| Crystal | Symmetry | System | Functional | Remark | Result |
|---|---|---|---|---|---|
| Ta2Co | I4/mcm | -1% biaxial strain in the (110) plane | r²SCAN | doubtful: the average over energy may be far from the value at the Fermi level itself, and can even change the other way | density of states within about 0.2 eV of the Fermi level 0.809 states/eV per atom |
| Pb2HgSTe2 | I4/mmm, tetragonal | - | PBEsol | - | density of states within about 0.2 eV of the Fermi level 0.116 states/eV per atom |
| PtPdCuGa | P4mm, tetragonal | - | vdW-DF2 | - | density of states within about 0.2 eV of the Fermi level 0.328 states/eV per atom; mean Fermi velocity 7.252 10⁵ m/s |
| IrCo2CuAl4 | R-3m | - | LDA | - | density of states within about 0.2 eV of the Fermi level 0.568 states/eV per atom |